Computed values

formula	functional	remark	segregation energy referenced to the solute's lowest-energy site in bulk Rh (negative values favor segregation) [eV]
Mg diffusion along the Σ3 (112)[1-10] symmetric tilt grain boundary in fcc Rh	RPBE	the same calculation in r2SCAN missed its lab check	-0.20